Within RPBE on r2SCAN geometries, vacancy-assisted Sn migration in Ni2Al3 (No. 164) (Al-site species + V_Al pair, chemical-potential range cut off by elemental precipitation or spontaneous vacancies, stability against other compounds not imposed) (remark: the same calculation in r2SCAN missed its lab check; an upper bound; diffusion in real samples may be far faster) is found to have a Q with thermal equilibrium vacancies (Ni-rich limit) of 2.38 eV and a Q with thermal equilibrium vacancies (Al-rich limit) of 3.38 eV. Within r2SCAN molecular dynamics, the recoil ejection of AlBr2 from the surface of Br-modified Al(111) (4.8 Br nm⁻² added to the bare surface) (collective outward surface-normal kick of AlBr2, 1 Al-Al and 1 Al-Br substrate bonds, Al 0.98 Å below the highest atom, 0.83 nm² cell, 0 K) (remark: this method missed its lab check on differences between elements' cohesive energies; the threshold for a recoil of one of its atoms alone could be quite different) is found to have a recoil energy threshold for removal of Al as AlBr3 of 4.64 eV. Within PBEsol on HSE06 geometries, Zr-site Cr in monoclinic ZrO2 (No. 14) (charge -1, spin 3/2, about C1 symmetry, nucleus: Zr with 7 O at 2.05 to 2.27 Å, 3.12 Å from the atom with the most spin) is found to have a Voronoi atomic spin population ρ of 0.004 electrons. A C atom (in C8H25HfN4; bonded to 3 H and N; C-N 1.44 Å; one of 6 alike) of reacted Hf(NMe2)4 (turned into C8H25HfN4 (with H from the slab, on O)) on Si0.5Ge0.5(100) slab with one Si-bound OH and one Ge-bound H per dimer, alternating between the two sides of the row (at a coverage of 0.82/nm²) was studied in HSE06 ΔSCF on r2SCAN+rVV10 geometries (remark: its lab check passed, but had no case like this; one random arrangement of the alloy; other products may be lower), where its C 1s BE (vs. E_vac of the adsorbate-free surface, one-point calibration to experiment) equals 290.27 eV. Within HSE06 (partly with r2SCAN force constants) + T-matrix, O-site Si in α-Al2O3 (net charge +4, off-centre Si in the optimised geometry, akin to an interstitial with an adjacent vacancy) (remark: not checked against measurements; the defect's scattering is probably a little low; a charged defect's resonance can depend on the cell's size) is found to have a lowest phonon scattering resonance frequency (sharp or broad) from phase-shift analysis of 3.8 THz. Al diffusion in bulk hcp Ru was studied in RPBE (remark: the same calculation in r2SCAN missed its lab check), where its overall diffusion activation energy (migration plus any defect formation) equals 4.43 eV. the dissociation of adsorbed SiClI3 into adsorbed SiClI2 and I on Ni/Si-terminated NiSi(010) (b < a < c setting) was studied in rev-vdW-DF2 (remark: this method missed its lab check; it probably has a faster way to split; no saddle, as the path falls straight to the products; a reactant or product has no intact minimum), where its highest energy on the proposed pathway, relative to the vapour-phase reactant equals -1.48 eV. The reaction Si-H + H2S → Si-SH + H2 of one molecule with one Si-H bond in a-Si:H with 10 at.% H (H12Si108 model) (typical single bond, r = 1.49 Å, attacked Si (1 H, 3 Si), leaving H (1 Si)) was studied in rev-vdW-DF2 on r2SCAN+rVV10 geometries (remark: not checked against measurements; a learned potential made the glass; other bonds change too; some cells of the glass have a lower form), where its pre-reaction complex (PRC) formation energy from the free gas molecule and the empty glass host equals 1.31 eV.